Simulation summary

r2SCAN molecular dynamics gives one impact of a neutral 25 eV Ne atom on fluorinated m-HfO<sub>2</sub>(-111) slab with F coverage of 18.3 nm⁻² (normal incidence, impact parameters 1.14 Å to F (1.0 Å above the surface) and 1.30 Å to Hf (0.5 Å below), slab at 0 K, depth measured from the topmost host atom, positive inward) (remark: one trajectory, not a mean) a kinetic energy of the projectile (at 31.8 fs) of 6.85 eV, a kinetic energy of the projectile (at 65.4 fs) of 1.05 eV, a kinetic energy of the projectile (at 107.3 fs) of 0.52 eV, a kinetic energy of the projectile (at 149 fs) of 0.08 eV and a kinetic energy of the projectile (at 223.6 fs) of 0.65 eV.
r2SCAN molecular dynamics predicts that one impact of a neutral 35 eV Ar atom on bare amorphous Al2O3 (incident along the normal, aimed at a point 0.1 Å from the highest atom, which is O, on a line that passes 0.10 Å from O at the top and 1.49 Å from Al 0.5 Å below the top, slab at 0 K, at the moment of the greatest force on the projectile) (remark: the total energy wasn't well conserved; one trajectory, not a mean; a learned potential made the glass) has a kinetic energy of the projectile of 15.10 eV.
r2SCAN molecular dynamics predicts that one impact of a neutral 50 eV Ar atom on dimerized Si(100) (2×1) with a single Cl chemisorbed on every dimer atom (incident at 30° from the normal, on a line that passes 1.19 Å from Cl 1.9 Å above the top and 1.03 Å from Si 1.2 Å below the top, slab at 0 K, depths below the host's highest atom, negative above it) (remark: one trajectory, not a mean) has a kinetic energy of the projectile (at 23.1 fs) of 32.43 eV, a kinetic energy of the projectile (at 28.3 fs) of 33.14 eV, a kinetic energy of the projectile (at 60.5 fs) of 4.53 eV, a kinetic energy of the projectile (at 132.5 fs) of 0.89 eV, a kinetic energy of the projectile (at 211.2 fs) of 1.39 eV and a kinetic energy of the projectile (at 298 fs) of 2.16 eV.
r2SCAN molecular dynamics predicts that one impact of a neutral 25 eV Ar atom on initially bare TiN(100), after 11.2 exchanges per nm² of N for 2 O (incident along the normal, aimed at a point 0.1 Å from the highest Ti atom, on a line that passes 0.10 Å from Ti at the top and 1.69 Å from O 0.4 Å above the top, slab at 0 K, depths below the host's highest atom, negative above it) (remark: one trajectory, not a mean) has a kinetic energy of the projectile (at 1.2 fs) of 25.02 eV, a kinetic energy of the projectile (at 7.1 fs) of 25.02 eV, a kinetic energy of the projectile (at 13 fs) of 24.98 eV, a kinetic energy of the projectile (at 18.9 fs) of 24.18 eV, a kinetic energy of the projectile (at 26.2 fs) of 13.25 eV and a kinetic energy of the projectile (at 28.8 fs) of 5.23 eV.